a lone Ta ad-atom directly on NiAl(110), with no layer in between (unreacted with the surface) was studied in r²SCAN+rVV10 (remark: this method missed its lab check), where its atomic binding energy to the surface, referenced to the atom in vacuum (positive if bound) equals 5.30 eV. a single Mn adatom on 4H-SiC(0001) with one H bonded to each top Si atom (adsorbate–surface reactions permitted) was studied in rev-vdW-DF2 (remark: the same calculation in r2SCAN+rVV10 missed its lab check; it reacts with the surface, and a lower structure may well be missing), where its atomic binding energy to the surface, referenced to the atom in vacuum (positive if bound) equals 0.76 eV. Within r²SCAN+rVV10, a single Re adatom on bare ZrN(100) (unreacted with the surface) (remark: this method missed its lab check) is found to have an atomic binding energy to the surface, referenced to the atom in vacuum (positive if bound) of 4.21 eV. Within HSE06+D3(BJ)//r²SCAN+rVV10, one Sn adatom on a Si(111) surface whose top Si atoms each carry one CH3 (unreacted with the surface) (remark: the same calculation in r2SCAN+rVV10 missed its lab check) is found to have an atomic binding energy to the surface, referenced to the atom in vacuum (positive if bound) of 0.48 eV. Pd/1T-HfS2 monolayer (single adatom) (unreacted with the surface) was studied in rev-vdW-DF2 (remark: the same calculation in r2SCAN+rVV10 missed its lab check), where its atomic binding energy to the surface, referenced to the atom in vacuum (positive if bound) equals 3.40 eV. Within RPBE, Ti/TiN(111) (single adatom, 1 ML NH adsorbed at next-layer N sites) (adsorbate–surface reactions permitted) (remark: the same calculation in r2SCAN+rVV10 missed its lab check; it reacts with the surface, and a lower structure may well be missing; an idealized termination) is found to have an atomic binding energy to the surface, referenced to the atom in vacuum (positive if bound) of 5.72 eV. a single Bi adatom on bare rutile TiO2(110) (unreacted with the surface) was studied in r²SCAN+rVV10 (remark: this method missed its lab check; depends on the slab's thickness), where its atomic binding energy to the surface, referenced to the atom in vacuum (positive if bound) equals 0.94 eV. a single Pd adatom on hydroxylated monoclinic HfO2(-111), with 2.3 terminal OH and 2.3 bridging OH per nm² (unreacted with the surface) was studied in rev-vdW-DF2 (remark: the same calculation in r2SCAN+rVV10 missed its lab check), where its atomic binding energy to the surface, referenced to the atom in vacuum (positive if bound) equals 2.37 eV. Within PBEsol, an isolated Re atom on bare Ge(100) with tilted surface dimers in p(2×2) order (adsorbate–surface reactions permitted) (remark: the same calculation in r2SCAN+rVV10 missed its lab check; an atom lies within the surface; it reacts with the surface, and a lower structure may well be missing) is found to have an atomic binding energy to the surface, referenced to the atom in vacuum (positive if bound) of 7.50 eV. Within r²SCAN+rVV10, a single Re adatom on a clean WC(0001) slab terminated by W (unreacted with the surface) (remark: this method missed its lab check) is found to have an atomic binding energy to the surface, referenced to the atom in vacuum (positive if bound) of 6.27 eV. Within r²SCAN+rVV10, a single Re adatom on bare tetragonal W2N(001), of the β-Mo2N type (including any reaction with the surface) (remark: this method missed its lab check; it reacts with the surface, and a lower structure may well be missing; the slab's magnetism may be an artefact; the surface is metastable, as it has a lower form) is found to have an atomic binding energy to the surface, referenced to the atom in vacuum (positive if bound) of 7.38 eV. Within PBEsol, a single Pd adatom on bare RuO2(110) (unreacted with the surface) (remark: the same calculation in r2SCAN+rVV10 missed its lab check; the slab's magnetism may be an artefact) is found to have an atomic binding energy to the surface, referenced to the atom in vacuum (positive if bound) of 2.50 eV.